DFT results

the AlRuLiH₆ (0001) surface (R3) was studied in DFT-r2SCAN (remark: may be polar), where its γ_surf equals 0.99 J/m^2.
the LaSb (303̄1) surface (P6̄m2) was studied in DFT-r2SCAN, where its γ_surf equals 0.84 J/m^2.